{"formula": "ordered Mg0.5Cd0.25Zn0.25O", "sg": "P3m1, #156", "xc": "MACE-MPA-0 (machine-learned potential)", "elastic stiffness constant C44 [GPa]": 28.87}
{"formula": "Ga3PAsSb", "sg": "P3m1, #156", "xc": "PET-OMat-S (machine-learned potential)", "elastic stiffness constant C44 [GPa]": 31.38, "Hill-averaged Poisson ratio": 0.242, "hardness (Vickers, empirical estimate) [GPa]": 5.160, "polycrystalline longitudinal sound velocity [km/s]": 4.542, "polycrystalline transverse sound velocity [km/s]": 2.648, "Debye temperature ΘD from the average sound velocity [K]": 299.9}
{"formula": "YScN2", "sg": "P4/mmm", "xc": "SevenNet-0+D3(BJ) (machine-learned potential)", "elastic stiffness constant C44 [GPa]": 99.48, "Hill-averaged Poisson ratio": 0.278, "polycrystalline longitudinal sound velocity [km/s]": 8.022, "polycrystalline transverse sound velocity [km/s]": 4.446, "Debye temperature ΘD from the average sound velocity [K]": 627.0}
{"formula": "BiSbSe2Te", "sg": "R3m", "xc": "MACE-MPA-0+D3(BJ) (machine-learned potential)", "elastic stiffness constant C44 [GPa]": 19.31, "Hill-averaged Poisson ratio": 0.309}
{"formula": "V3Ta2NbC6", "sg": "P-6, #174", "xc": "PET-OMAD-S (machine-learned potential)", "elastic stiffness constant C44 [GPa]": 108.2, "highest zone-center phonon frequency of the computed cell [cm-1]": 758.9, "enthalpy of mixing ΔH_mix from the P-6 end members VTaC2 and VNbC2 [meV/atom]": 0.841}
{"formula": "Y4SbAsS3", "sg": "P-6m2, #187", "xc": "DFT (PBEsol)", "remark": "doubtful: differences from other cells or methods may come from unequal k-meshes, smearings or other settings", "elastic stiffness constant C44 [GPa]": 37.35, "Hill-averaged Poisson ratio": 0.288, "polycrystalline longitudinal sound velocity [km/s]": 4.841, "polycrystalline transverse sound velocity [km/s]": 2.644, "Debye temperature ΘD from the average sound velocity [K]": 299.2}
{"formula": "NbSiC2", "sg": "R3m", "xc": "PET-MAD-S 1.6 (machine-learned potential)", "elastic stiffness constant C44 [GPa]": 67.02}
{"formula": "ordered NaTa0.5Nb0.5O3", "sg": "R3, #146", "xc": "SevenNet-0 (machine-learned potential)", "elastic stiffness constant C44 [GPa]": 40.38, "highest zone-center phonon frequency of the computed cell [cm-1]": 899.3, "Hill-averaged Poisson ratio": 0.300, "polycrystalline longitudinal sound velocity [km/s]": 5.676, "polycrystalline transverse sound velocity [km/s]": 3.035, "Debye temperature ΘD from the average sound velocity [K]": 436.2}
{"formula": "ZnGeN2", "sg": "R3m, #160", "xc": "SevenNet-l3i5+D3(BJ) (machine-learned potential)", "elastic stiffness constant C44 [GPa]": 66.19, "Hill-averaged Poisson ratio": 0.312, "polycrystalline longitudinal sound velocity [km/s]": 6.699, "polycrystalline transverse sound velocity [km/s]": 3.503, "Debye temperature ΘD from the average sound velocity [K]": 514.7}
{"formula": "ScInGaAlS6", "sg": "R3, #146", "xc": "MACE-MPA-0 (machine-learned potential)", "elastic stiffness constant C44 [GPa]": 23.67, "highest zone-center phonon frequency of the computed cell [cm-1]": 329.1, "enthalpy of mixing ΔH_mix from the R3 end members In2GaAlS6 and Sc2GaAlS6 [meV/atom]": 0.585}
{"formula": "Ga5N2P2As", "sg": "R3m", "xc": "PET-OMAD-S (machine-learned potential)", "elastic stiffness constant C44 [GPa]": 45.24, "Hill-averaged Poisson ratio": 0.289, "hardness (Vickers, empirical estimate) [GPa]": 7.164}
{"formula": "ilmenite-type ZnSnO3", "sg": "R-3", "xc": "MACE-MPA-0 (machine-learned potential)", "elastic stiffness constant C44 [GPa]": 22.67}
{"formula": "AgCuNiSn", "sg": "F-43m, #216", "xc": "DFT (PBEsol)", "elastic stiffness constant C44 [GPa]": 71.13}
{"formula": "Si2CSn", "sg": "I-42d, #122", "xc": "DFT (PBEsol)", "elastic stiffness constant C44 [GPa]": 94.33, "highest zone-center phonon frequency of the computed cell [cm-1]": 673.8, "Hill-averaged Poisson ratio": 0.249, "polycrystalline longitudinal sound velocity [km/s]": 6.660, "polycrystalline transverse sound velocity [km/s]": 3.847, "Debye temperature ΘD from the average sound velocity [K]": 497.6}
{"formula": "Sc3In2GaN6", "sg": "P3m1, #156", "xc": "PET-OMAD-S (machine-learned potential)", "elastic stiffness constant C44 [GPa]": 57.61, "highest zone-center phonon frequency of the computed cell [cm-1]": 640.4, "enthalpy of mixing ΔH_mix from the P3m1 end members ScInN2 and ScGaN2 [meV/atom]": 13.85}
{"formula": "Cd2HgSeTe2", "sg": "P3m1, #156", "xc": "DFT (PBEsol)", "elastic stiffness constant C44 [GPa]": 11.99, "Hill-averaged Poisson ratio": 0.359, "polycrystalline longitudinal sound velocity [km/s]": 3.094, "polycrystalline transverse sound velocity [km/s]": 1.449, "Debye temperature ΘD from the average sound velocity [K]": 152.3}